{"formula": "a Si dangling bond (backed by three Si) with P in place of the Si near the interface of HfSiO4 on Si(001)", "case": "0.7 Å into the Si from interface 1, the upper (001) face of Si against HfSiO4", "xc": "r2SCAN", "remark": "one site in one model; not checked against measurements", "passivation reaction energy (negative if exothermic) exchanging atoms with black P and Si (Fermi level at mid-gap of Si) [eV]": -1.40}